Computed values

compound  system  functional  remark  defect-induced shift of the same atom's O K-edge onset [eV]  O K-edge XANES centroid shift (same atom, with defect minus without) [eV]
amorphous InGaZnO4 with a low mass density of 5.24 g cm⁻³  O atom (neighbours Ga at 1.87 Å (which has 4 O), In at 2.06 Å (4 O), Zn at 2.14 Å (4 O); 2.46 Å from the defect) at an O vacancy (charge +2; the missing O was bonded to 2 Ga and 1 Zn; nearest metals Zn at 1.7 Å, Ga at 2.6 Å, Ga at 2.8 Å, Ga at 3.6 Å and Ga at 3.7 Å)  r2SCAN with half a core hole  such values missed their lab check; a learned potential made the glass; includes a lasting rearrangement of the glass  -0.07  -0.64